Simulation summary

LC-ωPBE-D3(BJ)/SMD//B3LYP-D4 run on oxidation of the In–As bond in the InAs cluster model In(OH)₂(H₂O)-AsH₂ by H₂O₂ in aqueous solution, 6 further explicit waters, etchant at 1 mol/L, multistep oxidation (remark: this method missed its lab check; includes the metal's uptake of water; the metal may hold too few waters) finished: Gibbs free energy of association of the separated reactants into the reactant complex at 25 °C = -27.0 kJ/mol, Gibbs free energy of the first transition state (In-O bond formation and 2 H transfers) relative to the separated reactants at 25 °C = 13.8 kJ/mol, ΔG(separated reactants → intermediate) at 25 °C, with the bond still intact and a new ligand other than water on the metal = -12.1 kJ/mol, relative Gibbs energy of TS2 at 25 °C (forming As–O, breaking In–As and O–O, transferring H, separated reactants = 0) = 126.9 kJ/mol, G(product complex) − G(separated reactants) at 25 °C = -291.4 kJ/mol
DLPNO-CCSD(T)/CBS//B3LYP-D4 plus ωB97M-V/SMD solvation run on the aqueous cleavage of the Si-Si bond of SiH3-SiH3 (a cluster model of silicon) by OH⁻, 2 further explicit waters, etchant at 1 mol/L, associative path (remark: this method missed its lab check) finished: Gibbs free energy of association of the separated reactants into the reactant complex at 25 °C = 29.3 kJ/mol, Gibbs free energy of the first transition state (Si-O bond formation) relative to the separated reactants at 25 °C = 42.2 kJ/mol, ΔG of the first intermediate (adduct) vs. separated reactants at 25 °C = 28.9 kJ/mol, ΔG(IM2) relative to isolated reactants (bond cleaved, new group on central atom, T = 25 °C) = 14.9 kJ/mol, relative Gibbs energy of the third transition state (hydrogen transfer, 25 °C, separated reactants = 0) = 19.2 kJ/mol, G(product complex) − G(separated reactants) at 25 °C = -83.4 kJ/mol
LC-ωPBE-D3(BJ)/SMD//B3LYP-D4 run on Ge cluster model Ge(GeH₃)(OH)₂-GeH₃ undergoing Ge-Ge oxidation by peroxyacetic acid in water, 3 further explicit waters, etchant at 1 mol/L, multistep oxidation (remark: this method missed its lab check) finished: Gibbs free energy of association of the separated reactants into the reactant complex at 25 °C = 16.9 kJ/mol, G(TS1) − G(separated reactants) for Ge–O bond formation with H transfer at 25 °C = 72.3 kJ/mol, ΔG(separated reactants → intermediate adduct) at 25 °C = 36.3 kJ/mol, relative free energy of TS2 with respect to the isolated reactants (2 Ge-O bonds formed, Ge-Ge and O-O bonds broken, at 25 °C) = 126.4 kJ/mol
LC-ωPBE-D3(BJ)/SMD//B3LYP-D4 run on Hf-N cleavage by aqueous HF₂⁻ etchant on surface-oxidized Hf nitride (surface cluster model Hf(OH)₃-NH₂), 3 further explicit waters, etchant at 1 mol/L, a path on which the metal first binds the new group (remark: this method missed its lab check; includes the metal's uptake of water; the metal may hold too few waters) finished: Gibbs free energy of association of the separated reactants into the reactant complex at 25 °C = -112.4 kJ/mol, Gibbs free energy of the first transition state (Hf-F bond formation) relative to the separated reactants at 25 °C = -76.0 kJ/mol, G_rel of the 1st intermediate (intact bond, new metal-bound group other than H2O, T = 25 °C, referenced to separated reactants) = -151.3 kJ/mol, free energy of the second transition state (formation of the Hf–F bond) relative to the isolated reactants at 25 °C = -116.5 kJ/mol, relative free energy of the bond-intact second intermediate bearing a new non-aqua ligand on the metal (25 °C, sum of isolated reactants set to zero) = -180.6 kJ/mol, ΔG(separated reactants → Hf-N cleavage TS3) at 25 °C = -124.7 kJ/mol
ωB97M-V/SMD//B3LYP-D4 run on aqueous Ge(OH)₃-OGe(OH)₃ + OH⁻ reaction (Ge–O cleavage, GeO₂ cluster model), 1 further explicit water, etchant at 1 mol/L, associative path (remark: this method missed its lab check; with so few waters the separated reactants lie too high, so the etchant seems too reactive) finished: Gibbs free energy of association of the separated reactants into the reactant complex at 25 °C = -47.8 kJ/mol, G(TS1) − G(separated reactants) for Ge–O bond formation with H transfer at 25 °C = -28.9 kJ/mol, ΔG(separated reactants → intermediate adduct) at 25 °C = -59.7 kJ/mol, Gibbs free energy of TS2 (Ge–O bond cleavage) relative to the separated reactants at 25 °C = -22.6 kJ/mol, G(product complex) − G(separated reactants) at 25 °C = -52.1 kJ/mol
ωB97M-V/SMD//B3LYP-D4 run on hydrolysis of the Si–O bond in the SiO₂ cluster model Si(OH)₂F-OSiH₃ by H2O in aqueous solution, 2 further explicit waters, in pure water, associative path (remark: this method missed its lab check) finished: Gibbs free energy of association of the separated reactants into the reactant complex at 25 °C = 10.1 kJ/mol, Gibbs free energy of the first transition state (Si-O bond formation) relative to the separated reactants at 25 °C = 38.9 kJ/mol, ΔG of the first intermediate (adduct) vs. separated reactants at 25 °C = 35.9 kJ/mol, ΔG(separated reactants → adduct Int2) at 25 °C = 62.2 kJ/mol, ΔG(INT3, adduct) vs. separated reactants at 25 °C = 49.9 kJ/mol, Gibbs free energy change at 25 °C on going from the separated reactants to transition state 4 (breaking of the Si-O bond) = 51.1 kJ/mol
ωB97M-V/SMD//B3LYP-D4 run on aqueous cleavage of the Si-N bond of Si(OPO(OH)2)(OH)2-NHSiH3 (a cluster model of nitride in phosphoric acid) by OH⁻ with N(CH3)4⁺, 3 further explicit waters, etchant at 1 mol/L, its parts already together, associative path (remark: this method missed its lab check) finished: Gibbs free energy of association of the separated reactants into the reactant complex at 25 °C = -95.6 kJ/mol, G(TS1) − G(separated reactants) for Si–O bond formation with H transfer at 25 °C = -35.1 kJ/mol, ΔG(separated reactants → intermediate adduct) at 25 °C = -102.2 kJ/mol, Gibbs free energy of TS2 (Si–N bond cleavage) relative to the separated reactants at 25 °C = -93.2 kJ/mol, G(product complex) − G(separated reactants) at 25 °C = -130.6 kJ/mol
PBE0-D3(BJ)/SMD//B3LYP-D4 run on H₃PO₄-mediated Si–N bond cleavage in the Si(NH₂)₂(OH)-NHSiH₃ cluster model of SiN_x in water, 4 further explicit waters, etchant at 1 mol/L, associative path (remark: this method missed its lab check) finished: Gibbs free energy of association of the separated reactants into the reactant complex at 25 °C = -12.0 kJ/mol, ΔG of the first intermediate (adduct) vs. separated reactants at 25 °C = -41.1 kJ/mol, ΔG‡ of TS2 (3 H transfers) measured from the separated reactants at 25 °C = -32.4 kJ/mol, ΔG(separated reactants → adduct Int2) at 25 °C = -66.5 kJ/mol, ΔG‡ for Si-O bond formation via TS3 measured from the separated reactants at 25 °C = -30.6 kJ/mol, ΔG(INT3, adduct) vs. separated reactants at 25 °C = -32.2 kJ/mol
ωB97M-V/SMD//B3LYP-D4 run on aqueous Si(OSiH₃)(OH)F-OSiH₃ + H₂PO₄⁻ reaction (Si–O cleavage, SiO₂ cluster model), 3 further explicit waters, etchant at 1 mol/L, associative path (remark: this method missed its lab check) finished: Gibbs free energy of association of the separated reactants into the reactant complex at 25 °C = -1.7 kJ/mol, Gibbs free energy of the first transition state (Si-O bond formation) relative to the separated reactants at 25 °C = 18.5 kJ/mol, ΔG(separated reactants → intermediate adduct) at 25 °C = 11.4 kJ/mol, relative Gibbs energy of TS2 (Si-O cleavage and H transfer, 25 °C, separated reactants = 0) = 38.1 kJ/mol, G(product complex) − G(separated reactants) at 25 °C = 17.7 kJ/mol
PBE0-D3(BJ)/SMD//B3LYP-D4 run on H₃PO₄-mediated Si–N bond cleavage in the SiF₃-NHSi(NH₂)₃ cluster model of SiN_x in water, 3 further explicit waters, etchant at 1 mol/L, associative path (remark: this method missed its lab check) finished: Gibbs free energy of association of the separated reactants into the reactant complex at 25 °C = -13.3 kJ/mol, Gibbs free energy of the first transition state (Si-O bond formation) relative to the separated reactants at 25 °C = 4.0 kJ/mol, ΔG of the first intermediate (adduct) vs. separated reactants at 25 °C = -41.3 kJ/mol, ΔG‡ of TS2 (2 H transfers) measured from the separated reactants at 25 °C = -7.7 kJ/mol, ΔG(separated reactants → adduct Int2) at 25 °C = -36.0 kJ/mol, ΔG(separated reactants → Si-N cleavage TS3) at 25 °C = -21.0 kJ/mol
r²SCAN-D4/SMD//B3LYP-D4 run on HF₂⁻/NH₄⁺ etching of the Si-H bond of SiH₃-H in water, 3 further explicit waters, etchant at 1 mol/L, its parts already together, associative path (remark: this method missed its lab check) finished: Gibbs free energy of association of the separated reactants into the reactant complex at 25 °C = 23.2 kJ/mol, Gibbs free energy of the first transition state (Si-F bond formation and 2 H transfers) relative to the separated reactants at 25 °C = 67.1 kJ/mol, ΔG(separated reactants → intermediate adduct) at 25 °C = 61.1 kJ/mol, G(TS2) − G(separated reactants) for the Si–H bond-breaking and H-transfer step at 25 °C = 61.2 kJ/mol, G(product complex) − G(separated reactants) at 25 °C = -54.8 kJ/mol
DLPNO-CCSD(T)/CBS//B3LYP-D4 plus ωB97M-V/SMD solvation run on water-mediated scission of the Si–O bond in the silicon model cluster SiH₂(SiH₃)–OH in the aqueous phase, 3 further explicit waters, in pure water, associative path (remark: this method missed its lab check) finished: Gibbs free energy of association of the separated reactants into the reactant complex at 25 °C = 18.5 kJ/mol, ΔG(separated reactants → intermediate adduct) at 25 °C = 111.7 kJ/mol, G(product complex) − G(separated reactants) at 25 °C = 17.1 kJ/mol
r²SCAN-D4/SMD//B3LYP-D4 run on HF attack on a Si(OH)₂F-OSi(OH)₃ cluster representing SiO₂ with Si–O bond rupture in aqueous medium, 4 further explicit waters, etchant at 1 mol/L, associative path (remark: this method missed its lab check) finished: Gibbs free energy of association of the separated reactants into the reactant complex at 25 °C = 2.4 kJ/mol, Gibbs free energy of the first transition state (Si-F bond formation) relative to the separated reactants at 25 °C = 27.1 kJ/mol, ΔG of the first intermediate (adduct) vs. separated reactants at 25 °C = 7.3 kJ/mol, Gibbs energy ΔG of transition state 2 (transfer of hydrogen) relative to the infinitely separated reactants at 25 °C = 24.9 kJ/mol, ΔG(separated reactants → adduct Int2) at 25 °C = 25.8 kJ/mol, ΔG(separated reactants → Si-O cleavage TS3) at 25 °C = 34.4 kJ/mol
DLPNO-CCSD(T)/CBS//B3LYP-D4 plus ωB97M-V/SMD solvation run on aqueous cleavage of the Si-O bond of Si(OH)F2-OH by F⁻ with NH4⁺, 3 further explicit waters, etchant at 1 mol/L, its parts already together, associative path (remark: this method missed its lab check) finished: Gibbs free energy of association of the separated reactants into the reactant complex at 25 °C = 5.9 kJ/mol, Gibbs free energy of the first transition state (Si-F bond formation) relative to the separated reactants at 25 °C = 24.7 kJ/mol, ΔG of the first intermediate (adduct) vs. separated reactants at 25 °C = -13.0 kJ/mol, ΔG(separated reactants → adduct Int2) at 25 °C = 37.0 kJ/mol, Gibbs energy of the third activated complex (breaking of the Si-O bond and transfer of H) minus that of the separated reactants at 25 °C = 45.2 kJ/mol, G(product complex) − G(separated reactants) at 25 °C = 9.6 kJ/mol
ωB97M-V/SMD//B3LYP-D4 run on HCl attack on an In(OH)₂(H₂O)-NHIn(OH)₂(H₂O) cluster representing InN with In–N bond rupture in aqueous medium, 3 further explicit waters, etchant at 1 mol/L, its parts already together, a path on which the metal first binds the new group (remark: this method missed its lab check; includes the metal's uptake of water; the metal may hold too few waters; forms with a further bridge, which can be much lower, were left out) finished: Gibbs free energy of association of the separated reactants into the reactant complex at 25 °C = -96.4 kJ/mol, Gibbs free energy of the first transition state (In-Cl bond formation) relative to the separated reactants at 25 °C = -77.1 kJ/mol, ΔG(separated reactants → intermediate) at 25 °C, with the bond still intact and a new ligand other than water on the metal = -113.5 kJ/mol, relative Gibbs energy of TS2 (In-N cleavage and H transfer, 25 °C, separated reactants = 0) = -52.9 kJ/mol, G(product complex) − G(separated reactants) at 25 °C = -126.9 kJ/mol
DLPNO-CCSD(T)/CBS//B3LYP-D4 plus ωB97M-V/SMD solvation run on aqueous SiF₃-N(CH₃)SiH₃ + OH⁻ reaction (Si–N cleavage, SiCN cluster model), 3 further explicit waters, etchant at 1 mol/L, associative path (remark: this method missed its lab check) finished: Gibbs free energy of association of the separated reactants into the reactant complex at 25 °C = 37.8 kJ/mol, G(TS1) − G(separated reactants) for Si–O bond formation with H transfer at 25 °C = 43.5 kJ/mol, ΔG of the first intermediate (adduct) vs. separated reactants at 25 °C = -60.7 kJ/mol, Gibbs energy ΔG of transition state 2 (transfer of hydrogen) relative to the infinitely separated reactants at 25 °C = -12.0 kJ/mol, ΔG(separated reactants → adduct Int2) at 25 °C = -18.5 kJ/mol, ΔG(INT3, adduct) vs. separated reactants at 25 °C = -36.1 kJ/mol
PBE0-D3(BJ)/SMD//B3LYP-D4 run on Si-Si bond cleavage in Si(OH)₃-SiH(SiH₃)₂ (a cluster model of silicon) by F⁻ in aqueous solution, 3 further explicit waters, etchant at 1 mol/L, associative path (remark: this method missed its lab check) finished: Gibbs free energy of association of the separated reactants into the reactant complex at 25 °C = 8.8 kJ/mol, Gibbs free energy of the first transition state (Si-F bond formation) relative to the separated reactants at 25 °C = 44.3 kJ/mol, ΔG of the first intermediate (adduct) vs. separated reactants at 25 °C = 31.7 kJ/mol, ΔG‡ of TS2 (Si–Si scission, 25 °C) measured from the separated reactants = 34.5 kJ/mol, ΔG(IM2) relative to isolated reactants (bond cleaved, new group on central atom, T = 25 °C) = 1.3 kJ/mol, relative Gibbs energy of the third transition state (hydrogen transfer, 25 °C, separated reactants = 0) = 12.3 kJ/mol
PBE0-D3(BJ)/SMD//B3LYP-D4 run on rupture of the Hf–N linkage of HfF₃-NH₂, a molecular model of the oxidised hafnium nitride surface, by the F⁻ anion in aqueous medium, 3 further explicit waters, etchant at 1 mol/L, a path on which the metal first binds the new group (remark: this method missed its lab check; includes the metal's uptake of water; the metal may hold too few waters) finished: Gibbs free energy of association of the separated reactants into the reactant complex at 25 °C = -135.8 kJ/mol, Gibbs free energy of the first transition state (Hf-F bond formation) relative to the separated reactants at 25 °C = -97.3 kJ/mol, ΔG(separated reactants → intermediate) at 25 °C, with the bond still intact and a new ligand other than water on the metal = -169.5 kJ/mol, Gibbs free energy of TS2 (Hf–N bond cleavage) relative to the separated reactants at 25 °C = -113.5 kJ/mol, G(product complex) − G(separated reactants) at 25 °C = -165.7 kJ/mol
PBE0-D3(BJ)/SMD//B3LYP-D4 run on HCl attack on an AlCl₂(H₂O)-AsH₂ cluster representing AlAs with Al–As bond rupture in aqueous medium, 3 further explicit waters, etchant at 1 mol/L, its parts already together, a path on which the metal first binds the new group (remark: this method missed its lab check; includes the metal's uptake of water; the metal may hold too few waters) finished: Gibbs free energy of association of the separated reactants into the reactant complex at 25 °C = -3.7 kJ/mol, free energy of TS1 (H transfer) relative to isolated reactants at 25 °C = 10.5 kJ/mol, Gibbs energy of the first intermediate relative to the separated reactants, with the bond whole and no new group other than water on the metal, 25 °C = -69.2 kJ/mol, free energy of the second transition state (formation of the Al–Cl bond) relative to the isolated reactants at 25 °C = -23.0 kJ/mol, relative free energy of the bond-intact second intermediate bearing a new non-aqua ligand on the metal (25 °C, sum of isolated reactants set to zero) = -50.4 kJ/mol, G(product complex) − G(separated reactants) at 25 °C = -78.4 kJ/mol
PBE0-D3(BJ)/SMD//B3LYP-D4 run on breaking by water, helped by NH₃, of the Si-Si bond of an edge Si(OH)₂-Si on a ten-atom silicon cage capped with H (a (100)-face cluster model of silicon), in aqueous solution, 3 further explicit waters, etchant at 1 mol/L, associative path (remark: this method missed its lab check) finished: Gibbs free energy of association of the separated reactants into the reactant complex at 25 °C = -2.3 kJ/mol, G(TS1) − G(separated reactants) for Si–O bond formation with H transfer at 25 °C = 42.6 kJ/mol, ΔG of the first intermediate (adduct) vs. separated reactants at 25 °C = 33.2 kJ/mol, ΔG‡ of TS2 (Si–Si scission, 25 °C) measured from the separated reactants = 35.5 kJ/mol, ΔG(IM2) relative to isolated reactants (bond cleaved, new group on central atom, T = 25 °C) = 5.7 kJ/mol, relative Gibbs energy of the third transition state (hydrogen transfer, 25 °C, separated reactants = 0) = 15.1 kJ/mol
ωB97M-V/C-PCM//B3LYP-D4 run on reaction in which HF cleaves the Sn–N bond of SnF₃-NHSn(OH)₃, a model fragment of an oxidised tin nitride surface, in an aqueous medium, 3 further explicit waters, etchant at 1 mol/L, a path on which the metal first binds the new group (remark: this method missed its lab check; includes the metal's uptake of water; the metal may hold too few waters; forms with a further bridge, which can be much lower, were left out) finished: Gibbs free energy of association of the separated reactants into the reactant complex at 25 °C = -161.6 kJ/mol, Gibbs free energy of the first transition state (Sn-F bond formation and 2 H transfers) relative to the separated reactants at 25 °C = -89.2 kJ/mol, ΔG(separated reactants → intermediate) at 25 °C, with the bond still intact and a new ligand other than water on the metal = -202.4 kJ/mol, G(product complex) − G(separated reactants) at 25 °C = -212.0 kJ/mol
ωB97M-V/SMD//B3LYP-D4 run on Si–N bond-breaking step in the wet etching of SiCN (modeled by the Si(CH₂SiH₃)(OH)₂-NHSiH₃ cluster) by aqueous HF with H₃PO₄, 3 further explicit waters, etchant at 1 mol/L, its parts already together, associative path (remark: this method missed its lab check) finished: Gibbs free energy of association of the separated reactants into the reactant complex at 25 °C = 28.0 kJ/mol, G(TS1) − G(separated reactants) for Si–F bond formation with H transfer at 25 °C = 44.0 kJ/mol, ΔG(separated reactants → intermediate adduct) at 25 °C = -7.9 kJ/mol, Gibbs free energy of TS2 (Si–N bond cleavage) relative to the separated reactants at 25 °C = -2.9 kJ/mol, G(product complex) − G(separated reactants) at 25 °C = -54.9 kJ/mol
r²SCAN-D4/SMD//B3LYP-D4 run on aqueous Si-N bond cleavage of SiF₂-NH in the SiF₂NH(SiH₂NH)₃ ring (silicon nitride cluster model) by water, 3 further explicit waters, in pure water, associative path (remark: this method missed its lab check) finished: Gibbs free energy of association of the separated reactants into the reactant complex at 25 °C = 19.4 kJ/mol, Gibbs free energy of the first transition state (Si-O bond formation) relative to the separated reactants at 25 °C = 37.5 kJ/mol, ΔG of the first intermediate (adduct) vs. separated reactants at 25 °C = 18.6 kJ/mol, Gibbs energy ΔG of transition state 2 (transfer of hydrogen) relative to the infinitely separated reactants at 25 °C = 25.3 kJ/mol, ΔG(separated reactants → adduct Int2) at 25 °C = 13.4 kJ/mol, relative Gibbs energy of the third transition state (hydrogen transfer, 25 °C, separated reactants = 0) = 15.0 kJ/mol
ωB97M-V/C-PCM//B3LYP-D4 run on Si(CH₃)(OH)₂–OSiH₃ + H₃O⁺(aq) (Si–O acid hydrolysis, low-k OSG cluster model), no further explicit waters, etchant at 1 mol/L, associative path (remark: this method missed its lab check; with so few waters the separated reactants lie too high, so the etchant seems too reactive) finished: Gibbs free energy of association of the separated reactants into the reactant complex at 25 °C = -18.0 kJ/mol, Gibbs free energy of the first transition state (Si-O bond formation) relative to the separated reactants at 25 °C = 37.3 kJ/mol, ΔG(separated reactants → intermediate adduct) at 25 °C = 31.1 kJ/mol, Gibbs free energy of TS2 (Si–O bond cleavage) relative to the separated reactants at 25 °C = 36.2 kJ/mol, G(product complex) − G(separated reactants) at 25 °C = 3.0 kJ/mol